Calculated properties

Within PBEsol ΔSCF on r2SCAN+rVV10 geometries, a surface Ru atom (bonded to 9 Ru, and to I of the adsorbate; 1.2 Å below the adsorbate-free surface's top heavy atom; one of 5 alike) beside reacted TiI4 (split into ITi (on O and Ru) and 3 × I (on Ru)) on Ru(0001)-(2×2) with 0.25 ML of O in hcp sites (adsorption density 0.99 nm⁻²) (remark: its lab check passed, but had no case like this; other products may be lower) is found to have a core-level Ru 3d5/2 binding energy (from the Fermi level, calibrated to one measured line) of 279.71 eV and a core-level Ru 3d5/2 binding-energy shift (relative to the substrate's own line) of -0.28 eV.
Within r2SCAN ΔSCF on r2SCAN+rVV10 geometries, a surface Ru atom (bonded to 6 Al and 4 Ru, and to 3 C of the adsorbate; 0.2 Å above the adsorbate-free surface's top heavy atom) beside reacted MgCp2 (split into C5H5Mg (on Al and Ru) and C5H5 (on Ru)) on bare (110) face of RuAl (adsorption density 1.00 nm⁻²) (remark: its lab check passed, but had no case like this; its calibration, in a metal, may not carry over; other products may be lower) is found to have a core-level Ru 3d5/2 binding energy (from the Fermi level, calibrated to one measured line) of 279.31 eV.